1. BiNbO4 (space group P-1), -1% biaxial strain in the (010) plane: PET-OMat-S (machine-learned potential) strain energy per atom 1.494 meV atom⁻¹, average in-plane stress (σ_xx + σ_yy)/2 (tensile > 0) -1.690 GPa
2. As1 Te1 U1 (space group P4/nmm, no. 129), under biaxial strain of +3% in the (001) plane: MACE-MPA-0 (machine-learned potential) strain energy per atom 15.93 meV atom⁻¹, average in-plane stress (σ_xx + σ_yy)/2 (tensile > 0) 3.337 GPa
3. Ba1 Hf1 O8 Sb2 (space group C2/m, no. 12), (001) biaxial strain, ε_∥ = +1.5%, ε_⊥ = 0: DFT-r2SCAN strain energy per atom 2.552 meV atom⁻¹, average in-plane stress (σ_xx + σ_yy)/2 (tensile > 0) 1.899 GPa
4. Cu2 Ge1 Se3 (space group Cc, no. 9), -0.5% [100] uniaxial strain: DFT-PBEsol strain energy per atom 0.150 meV atom⁻¹, uniaxial stress (+ tensile, − compressive) -0.411 GPa
5. Ge2 In2 O7 (space group Fd-3m, no. 227), under uniaxial strain of +2.4% in the [110] direction, other dimensions fixed: DFT-r2SCAN strain energy per atom 5.585 meV atom⁻¹, uniaxial stress (+ tensile, − compressive) 7.497 GPa
6. C14H4S12 (space group P-1, no. 2), under biaxial strain of -1% in the (001) plane: r2SCAN+D3(BJ) strain energy per atom 0.026 meV atom⁻¹, average in-plane stress (σ_xx + σ_yy)/2 (tensile > 0) -0.267 GPa
7. PdIn2Br4Cl2 (space group I4/mmm), -1.5% uniaxial strain along [001], other dimensions held: DFT-PBEsol strain energy per atom 0.858 meV atom⁻¹, uniaxial stress (+ tensile, − compressive) -0.451 GPa
8. rhombohedral Sb2Te3 (space group R-3m, no. 166), +2.25% [1-100]/[0001] shear strain: rev-vdW-DF2 strain energy per atom 1.438 meV atom⁻¹, shear stress σ_s 0.603 GPa
9. TlSe-type InGaTe2, under biaxial strain of -1% in the (100) plane: DFT-PBEsol strain energy per atom 1.373 meV atom⁻¹, average in-plane stress (σ_xx + σ_yy)/2 (tensile > 0) -0.693 GPa
10. Hf3 Se7 Sn1 Te1 (space group P3m1, no. 156), (0001) biaxial strain, ε_∥ = +2.4%, ε_⊥ = 0: rev-vdW-DF2 strain energy per atom 10.89 meV atom⁻¹, average in-plane stress (σ_xx + σ_yy)/2 (tensile > 0) 2.774 GPa
11. Pt1 Rh2 Sc3 (space group P4/mmm, no. 123), under biaxial strain of -2% in the (001) plane: PET-OMAD-S (machine-learned potential) strain energy per atom 3.873 meV atom⁻¹, average in-plane stress (σ_xx + σ_yy)/2 (tensile > 0) -2.044 GPa
12. wurtzite CdSe (space group P63mc), +2.4% uniaxial strain along [1-100], other dimensions held: MACE-MPA-0+D3(BJ) (machine-learned potential) strain energy per atom 3.073 meV atom⁻¹, uniaxial stress (+ tensile, − compressive) 1.404 GPa
13. 3R-GaSe, +1% [11-20] uniaxial strain: SevenNet-l3i5+D3(BJ) (machine-learned potential) strain energy per atom 0.509 meV atom⁻¹, uniaxial stress (+ tensile, − compressive) 0.660 GPa
14. ZrSnS4 (space group P-4m2), -3% uniaxial strain along [001]: DFT-r2SCAN strain energy per atom 3.432 meV atom⁻¹, uniaxial stress (+ tensile, − compressive) -1.474 GPa
15. Co1 Cu5 Pt1 (space group R3m, no. 160), under biaxial strain of +2.4% in the (0001) plane: DFT-r2SCAN (remark: doubtful) strain energy per atom 15.44 meV atom⁻¹
16. Ga1 In5 P6 (space group P3m1, no. 156), under biaxial strain of -1% in the (0001) plane: GFN1-xTB (tight binding) strain energy per atom 2.104 meV atom⁻¹, average in-plane stress (σ_xx + σ_yy)/2 (tensile > 0) -1.314 GPa
17. Ti4NiRh (space group P4/mmm), -2% biaxial strain in the (001) plane: DFT-PBEsol strain energy per atom 9.517 meV atom⁻¹, average in-plane stress (σ_xx + σ_yy)/2 (tensile > 0) -4.700 GPa
18. SrCu2GeSb2 (space group P-3m1), -2% biaxial strain in the (0001) plane: DFT-HSE06 strain energy per atom 7.076 meV atom⁻¹, average in-plane stress (σ_xx + σ_yy)/2 (tensile > 0) -2.397 GPa
19. Co4 Rh5 Zn1 (space group P4/mmm, no. 123), under uniaxial strain of +2% in the [100] direction, other dimensions fixed: DFT-PBEsol (remark: doubtful) strain energy per atom 4.862 meV atom⁻¹
20. rock-salt InP (space group Fm-3m, no. 225), +2.4% [110] uniaxial strain: r2SCAN+D3(BJ) (remark: doubtful) strain energy per atom 4.156 meV atom⁻¹
21. V3Cr3Ge2 (space group R32), -0.8% biaxial strain in the (0001) plane: PET-OMat-S (machine-learned potential) strain energy per atom 1.959 meV atom⁻¹, average in-plane stress (σ_xx + σ_yy)/2 (tensile > 0) -3.141 GPa
22. alpha-PbO2 (space group Pbcn, no. 60), -2.4% [100] uniaxial strain: DFT-r2SCAN strain energy per atom 2.142 meV atom⁻¹, uniaxial stress (+ tensile, − compressive) -1.966 GPa
23. Cd1 Pb3 S1 Se3 (space group P4mm, no. 99), under biaxial strain of +0.5% in the (001) plane: DFT-PBEsol strain energy per atom 0.478 meV atom⁻¹, average in-plane stress (σ_xx + σ_yy)/2 (tensile > 0) 0.707 GPa
24. 2H delafossite CuAlO2, (10-10) biaxial strain, ε_∥ = +1.5%, ε_⊥ = 0: DFT-PBEsol strain energy per atom 6.367 meV atom⁻¹, average in-plane stress (σ_xx + σ_yy)/2 (tensile > 0) 7.384 GPa